DFT (r2SCAN) run on orthorhombic Si₂BC₂P in Cmc2₁, No. 36 finished: G-modulus = 190 GPa, Young modulus = 434 GPa